rev-vdW-DF2 run on a-SiO₂ terminated by OH at an areal density of 4.1 nm⁻², band of the antisymmetric C-H stretch of CH3 bonded to N (the lower in wavenumber of 2 such; 2 modes per cell) at the reacting site before the step O-H* + (O)2Hf(C5H5)(NMe2)* → (O)3Hf(C5H5)* + HNMe2 (earlier: HfCp(NMe2)3 binds at O-H and loses NMe2 as HNMe2, then the grafted group loses NMe2 as HNMe2 to another O-H), 1.5 nm² supercell (remark: such values missed their lab check in r2SCAN+rVV10; one small patch, and a learned potential made the glass) finished: intensity-weighted band center in the harmonic approximation = 2922 cm^-1